DFT-r2SCAN predicts that monoclinic InBAl$_2$N$_4$ (Cm, monoclinic) has a computed E$_g$ (direct) of 2.220 eV.

GW (G0W0 from PBE) gives hexagonal InGaS$_2$ (P$\bar{6}$m2, hexagonal) a computed E$_g$ (direct) of 1.886 eV.

DFT-PBE gives cubic Cd$_4$TeSe$_3$ (P$\bar{4}$3m, cubic) a computed E$_g$ (direct) of 0.437 eV.

r2SCAN+D3(BJ) gives Hf4ZrSe10 (P-3m1) (-2.4% biaxial strain in the (0001) plane, other dimensions held) a computed E$_g$ (direct) of 1.323 eV.

LDA (VWN) gives GeY2Sb2Te7 (P3m1) a computed E$_g$ (direct) of 0.590 eV.

DFT-PBEsol predicts that rhombohedral Sc$_3$AlN$_4$ (R$\bar{3}$m, rhombohedral) (+1.5% biaxial strain in the (10-10) plane, other dimensions held) has a computed E$_g$ (direct) of 1.392 eV.

GLLB-SC predicts that PbAs2O6 (P-31m) has a computed E$_g$ (direct) of 4.021 eV.

DFT-PBE predicts that trigonal Al$_3$As$_2$P (P3m1, trigonal) has a computed E$_g$ (direct) of 2.010 eV.